DFT results

With DFT-r2SCAN, we obtain for CrRuIr2 [P4/mmm, No. 123] a colour parameter L* of 85, a color coordinate a* of -1, a color parameter b* of -2 and a chroma in the CIE L*a*b* colour space of 2. Calculations on Cs4AuBr2Cl [P2/m, No. 10] with r²SCAN+rVV10 yield an electron density-of-states effective mass of 1.1 m_0, an effective DOS N_c (T = 300 K) of 2.8e+19 cm^-3, an energy distance from the lowest conduction band to the next of 0.38 eV, an effective hole mass of 4.1 m_0, a m*_DOS,h of 4.1 m_0 and a N_v at room temperature of 2.1e+20 cm^-3. Calculations on CdCrPuO6 [P-31c, No. 163] with DFT-r2SCAN yield a conduction-band effective mass of 9.50 m_0. Calculations on La2ScAl [P2_1/m, No. 11] with DFT-r2SCAN yield a C_abs/V of a small sphere in water (400–700 nm) of 15 μm²/μm³ and a C_abs/V of a small sphere in water (700–1350 nm) of 4.5 μm²/μm³. Calculations on BaGdCuTe3 [Cmcm, No. 63] with r²SCAN+rVV10 shifted to the HSE06 gap yield a refractive index for 589 nm light polarised parallel to the a-axis of 3.30, a n_b(589 nm) of 3.12 and a refractive index along the c axis at 589 nm of 3.39. With r²SCAN shifted to the HSE06 gap, we obtain for CaY2Ge4O12 [Cmme, No. 67] a long-wavelength refractive index of 1.77, a high-frequency dielectric constant ε_∞ of 3.12, an index of refraction at 589 nm of 1.79, a zero-frequency electronic birefringence Δn(0) of 0.018, a birefringence Δn at 589 nm of 0.019 and a V-number of 50. Calculations on Na2Ce2TiSiO6(CO3)2 [P-1, No. 2] with r²SCAN+U yield a number of electrons in occupied 5d states per Ce atom of 1.1, a mean energy of the filled cerium 5d states measured from the valence band edge of -5.26 eV, a number of electrons in occupied 4f states per Ce atom of 1.2, a mean energy of the filled cerium 4f states measured from the valence band edge of -0.27 eV, a number of electrons in occupied 3d states per Ti atom of 1.9 and a mean energy of the filled titanium 3d states measured from the valence band edge of -5.26 eV. Calculations on Ni4PdPt [Pmmm, No. 47] with DFT-r2SCAN yield a mean atomic volume of 12.2 Å^3/atom. Calculations on NaCdP [Pnma, No. 62] with DFT-r2SCAN yield a minimum Cd–P interatomic distance of 2.64 Å and a minimum Na–P interatomic distance of 2.94 Å. Calculations on Ba2TeCl2 [P-3m1, No. 164] with r²SCAN+rVV10 yield an average Bader volume of Ba of 28.1 Å3, an average Bader volume of Te of 55.6 Å3 and an average Bader volume of Cl of 33.4 Å3. Calculations on La10In3Sn3 [P-62m] with DFT-r2SCAN (remark: metallic, and in good metals electrons carry most of the heat) yield a bulk/shear modulus ratio of 1.98, a longitudinal sound velocity v_L of 3.42 km s⁻¹, a transverse sound velocity of 1.88 km s⁻¹, an average sound velocity of 2.10 km s⁻¹, a θ_D of 191 K and a minimum lattice thermal conductivity κ_min of 0.37 W m-1 K-1. Calculations on MgZn10In [Pmmm, No. 47] with DFT-r2SCAN yield a reflectance at 450 nm of 83 %, a reflectance at 550 nm of 80 %, a reflectance at 633 nm of 80 % and a reflectance at 650 nm of 80 %. With r²SCAN+rVV10 shifted to the HSE06 gap, we obtain for Bi2S2ICl [Pmm2, No. 25] a theoretical onset–gap separation (E_onset − E_gap) of 0.30 eV, a lowest photon energy with direct absorption coefficient α_dir ≥ 10 μm⁻¹ of 2.27 eV, a direct-transition absorption coefficient α(589 nm) of 0.92 per μm and an ideal solar cell efficiency η (thickness L = 0.5 μm, direct absorption) of 17.4 %. Calculations on Ag3NbBr2Cl6 [C2/m, No. 12] with DFT-HSE06 yield a theoretical E_g of 1.57 eV. With DFT-r2SCAN, we obtain for LaAlSi2 [Pnma] a shortest Si–Si bond length of 2.38 Å, a minimum Al–Si interatomic distance of 2.54 Å and a minimum La–Si interatomic distance of 3.10 Å. With DFT-HSE06, we obtain for W3O8 [Cmmm, No. 65] a theoretical E_g of 0.00 eV.